Computed values

Sc2FeCo5B2 (P4/mbm) was studied in r²SCAN, where its shear modulus equals 124 GPa and its Young's modulus equals 307 GPa.